Formula & Case & Theory & Remark & ²⁹Si Fermi contact term [MHz] & Anisotropic HF interaction constant b for ²⁹Si (defined by A∥ = a + 2b) [MHz] \\
\hline
Si & complex formed by gallium on a lattice site and a silicon vacancy, charge 0, spin 1/2, about Cs symmetry, nucleus: Si with 4 Si at 2.36 Å, 5.92 Å from the atom with the most spin & r2SCAN on HSE06 geometries & the isotropic part lacks core polarization & -11.7 & -1.55 \\